DFT results

trigonal Mo2 N3 V1 in No. 164
functional: DFT-PBEsol
DOS near E_F (about ±0.4 eV): 0.465 states/eV per atom
total-energy difference E − E(ordered P-6m2): -12.14 meV/atom